wurtzite gallium mononitride (P63mc, #186), Al dopant on a Ga site complexed with a Ca dopant on a Ga site, charge +1, spin 1, about C1 symmetry, nucleus: Ga with 4 N at 1.92 to 1.96 Å, 1.96 Å from the atom with the most spin, mean of 2 alike | PBEsol on HSE06 geometries | quadrupole coupling eQVzz/h of ⁶⁹Ga: 13.1 MHz | net spin on the atom (in its Voronoi cell): -0.001 electrons
β-gallia (C2/m, #12), Hf dopant on a Ga site complexed with a Li dopant on a Ga site, charge 0, spin 1/2, on the Ga site with 6 O at a mean 2.00 Å and the Ga site with 6 O at a mean 2.00 Å, about C1 symmetry, nucleus: Ga with 4 O at 1.81 to 1.90 Å, 1.9 Å from the atom with the most spin | DD-PBE0 on HSE06 geometries | quadrupole coupling eQVzz/h of ⁶⁹Ga: 24.2 MHz | net spin on the atom (in its Voronoi cell): -0.005 electrons